Calculated properties

crystal	symmetry	system	theory	result
Ga2Pd4LaCa	P-6m2, hexagonal	(11-20) surface, 10.9 Å film	PBEsol	E_surf 1.2 J/m2
Ti4InSiC2	P-6m2	-	r2SCAN	ΔE_f -0.9 eV atom⁻¹
half-Heusler PbAuHo	-	(110) surface, 4.8 Å film	PBEsol	vacuum work function 3.6 eV
indium (In)	I4/mmm, tetragonal	As_In, 1 in 32	PBEsol	ΔE_sub 0.3 eV
Ga3Ag3Mg	R-3, rhombohedral	neutral Mg_i, 28-atom cell	HSE12s	electronic density of states near the Fermi level (within about 0.4 eV) 0.212 states/eV per atom
Ga2Se5	I4/m, tetragonal	Sn_Ga, 1 in 8	r2SCAN	lattice constant a 7.413 angstrom; unit-cell edge length c 6.586 angstrom; average distance from the impurity site to the 4 nearest atoms 2.712 angstrom; relative variation of the volume per atom 2.018 %
Cd4Hg2Se5Te	P3m1	-	r2SCAN	calculated occupied-unoccupied gap 0.018 eV
Zr4TiHf3O4	P3m1, trigonal	-	PBEsol	bulk modulus 181 GPa